Neutral antisite Li on the Be sublattice (LiBe) in LiBe2 in Fd-3m, No. 227 (48-atom cell) was studied in PW91, where its density of states within about 0.4 eV of the Fermi energy equals 0.267 states/eV per atom.

Within DFT (LDA), Se-site As (AsSe) (next to 3 Mo) in MoSnSe4 in P-6m2, No. 187 (1 in 16) is found to have a density of states within about 0.4 eV of the Fermi energy of 0.358 states/eV per atom.

Neutral antisite Hf on the In sublattice (HfIn) in InHf3N4 in Pm-3m, No. 221 (32-atom cell) was studied in DFT-PBEsol, where its density of states within about 0.4 eV of the Fermi energy equals 0.284 states/eV per atom.

Within DFT-PBE, Ga substituting for Sn in AgSnSe2 in R-3m (1 in 7) is found to have a density of states within about 0.4 eV of the Fermi energy of 0.273 states/eV per atom.

Within optB88-vdW, Re2YGeC in Cmcm, No. 63 is found to have a density of states within about 0.4 eV of the Fermi energy of 0.556 states/eV per atom.

Within DFT-PBE, B-site C (CB) (site 1 of 3) in hP12-WB2 (1 in 32) is found to have a density of states within about 0.4 eV of the Fermi energy of 0.288 states/eV per atom.

Within DFT-r2SCAN, Ga substituting for Ni (next to 8 Al) in MnNi3Al2 in P4/mmm (1 in 12) is found to have a density of states within about 0.4 eV of the Fermi energy of 0.465 states/eV per atom, a spin polarisation near the Fermi level of -23.18 %, a total spin magnetic moment of the cell of 18.89 μ_B and a highest spin moment of any atom of 3.851 μ_B.

Within r²SCAN+rVV10, Fe substituting for Nb in WNbS3Te in P3m1 (1 in 4) (remark: doubtful) is found to have a density of states within about 0.4 eV of the Fermi energy of 0.230 states/eV per atom.